Simulation summary

Task: estimate the PBEsol on r2SCAN+rVV10 geometries result for In_Ga substitutional defect at the 180° DW on (101̄0) in wz-GaN (zigzag IDB* wall, defect charge q = 0, A_wall = 99 Å² per defect, flat-wall switching path) (remark: not checked against measurements).
Answer: barrier to the wall stepping through the defect in the more favourable direction 3.423 eV, E_b (wall step through the defect, harder direction) 3.500 eV, overall DW propagation barrier across the defect site (easier direction) 3.518 eV, largest overall uphill energy for the domain wall to get past the defect, harder of the two directions 3.525 eV and intrinsic domain-wall motion barrier (no defect) for the same wall area 3.305 eV

Q: What does LAK on r2SCAN geometries give for a Zn atom (bonded to 5 O at 1.96 to 2.23 Å) in amorphous In-Ga-Zn oxide (In:Ga:Zn = 2:2:1) (defect-free, quenched sample 2) (remark: such values missed their lab check; a learned potential made the glass)?
A: The QCC C_Q for Zn-67 is 11.1 MHz.

Task: estimate the r2SCAN ΔSCF on r2SCAN+rVV10 geometries result for an I atom (bonded to Si, and to Si of the surface) of intact adsorbed SiH2I2 on pristine p(2×2)-reconstructed Si(100) with buckled dimers (adsorbed at a surface density of 0.85 × 10¹⁴ per cm²) (remark: its lab check passed, but had no case like this; at best metastable, as a reacted form is lower).
Answer: I 3d5/2 XPS peak position on a binding-energy scale zeroed at the adsorbate-free surface's vacuum level and calibrated with one measured line 626.04 eV

Task: estimate the ωB97M-V without VV10//ωB97X-D3(BJ) result for gaseous TaHCl3 (name: trichlorohydridotantalum).
Answer: net dipole moment 0.72 D

Q: What does HSE06 give for H interstitial in amorphous In-Ga-Zn-O (In:Ga:Zn = 2:3:1) (remark: a learned potential made the glass; not checked against measurements; the RPA puts such levels lower in energy; some of its traps are shallow in r2SCAN, and may ionise in a larger cell)?
A: The SD of the (+1/-1) CTL over sites is 0.28 eV and the standard deviation of the (+1/-1) charge transition level over sites, after any downhill hop in each charge state is 0.26 eV.

Q: What does transition-state theory on r2SCAN+rVV10 give for the reaction O-H* + SiMe3(NMe2) → O-SiMe3* + HNMe2 (SiMe3(NMe2) = (dimethylamino)trimethylsilane) on model Ru native oxide: disordered RuO₂ overlayer on Ru(0001), 3.8 OH per nm² (supercell area 1.57 nm², p_gas = 10 Pa) (remark: this method missed its lab check on sticking probabilities; a structure isn't fully relaxed; its electronic state is in doubt; one patch of a glass that a learned potential made; other bonds change too; with estimated vibrations)?
A: The log10(k_−1/s⁻¹) for the reverse step at 250 °C is -3.4 and the log10 of the fraction of impinging molecules that react at 250 °C is -0.6.

Task: estimate the HSE06 on r2SCAN geometries result for ZnO (P63mc) with F on 6.25% of the O sites (2.6×10²¹ cm⁻³) (periodic array of neutral dopants, at the undoped r2SCAN lattice, no spin-orbit coupling) (remark: not checked against measurements).
Answer: Fermi velocity relative to that of the undoped band, corrected for supercell zone folding 1.02, band-unfolding weight on the Fermi surface 96 %, proportion of the band's wavefunction weight on F sites at E = E_F 2.6 % and projected weight of the undoped band on the atom to be replaced, at the Fermi surface 3.6 %

Task: estimate the ωB97M-V/SMD//B3LYP-D4 result for Si(OSiH₃)(GeH₃)₂-GeH₃ + HF₂⁻(aq) (Si–Ge cleavage, cluster model of SiGe under native oxide) (1 M etchant, 3 more waters treated explicitly, associative channel) (remark: this method missed its lab check; rough, as its top isn't a saddle; ωB97M-V's barriers for Ge and SiGe are far above those from measured etch rates).
Answer: Gibbs energy of activation at 25 °C taken as the largest increase from the reactants or any preceding minimum 55.6 kJ/mol, per-bond log10 TST rate (rate in s⁻¹) for 1 M etchant at T = 25 °C 3.1 and Eyring log(k_2/M⁻¹ s⁻¹) per bond at 25 °C and infinite dilution 3.1

Q: What does r2SCAN-D4//ωB97X-D3(BJ) give for the gas-phase proton-transfer reaction BCl₃ + HN(CH₃)₂ → BCl₂N(CH₃)₂ + HCl?
A: The H(products) − H(reactants) at 298 K is -63.6 kJ/mol.

Q: What does r2SCAN ΔSCF give for an O atom (bonded to 1 Hf at 2.04 Å and 3 Ti at 2.13 to 2.14 Å; 1.2 Å outside the electrode's outer plane that the polarization points towards) in a stack of orthorhombic Hf0.5Zr0.5O2 between TiN(111) electrodes with 5.6 more O per nm² (remark: atoms' shifts narrowly missed their lab check; one small model of the interface; the oxide has a head-to-head domain wall; the shift's zero is unsure by a few tenths of an eV)?
A: The O 1s photoelectron peak shift in binding energy, zeroed at the mean line 3 to 5.5 Å into the orthorhombic Hf₀.₅Zr₀.₅O₂ from the metal is -0.38 eV.

Q: What does r2SCAN+rVV10 give for a Hf atom (in C6H18HfN3; bonded to 3 N, and to 2 O of the surface) of reacted Hf(NMe2)4 (split into C6H18HfN3 (on Hf and O) and C2H7N (with H from the slab, with no bond to the surface)) on hydroxylated monoclinic HfO₂(1̄11) surface (2.3 terminal OH/nm², 2.3 bridging OH/nm²) (adsorbed at a surface density of 0.76 × 10¹⁴ per cm²) (remark: other products may be lower)?
A: The smallest bonded Hf–N distance is 2.06 angstrom, the distance from Hf to its farthest bonded N neighbor is 2.19 angstrom, the shortest Hf–O bond length to the surface is 1.92 angstrom, the distance from Hf to the farthest surface O atom bonded to it is 2.19 angstrom and the vertical distance above the highest heavy atom of the adsorbate-free surface is 0.9 angstrom.

Q: What does r2SCAN-D4//PBE0-D3(BJ) give for the gas-phase reaction Al(NEtMe)3 → Al(NEtMe)2 + NEtMe (remark: not checked against measurements)?
A: The bond dissociation enthalpy, ΔH_298 is 348.7 kJ/mol.